* monoclinic Mo2WSTe3Se2 (space group Cm): LDA calculated band gap 0.88 eV
* tetragonal CsBr2 (space group I4/mmm), (110) surface plane, 3.4 Å thick: r2SCAN ionization energy 5.74 eV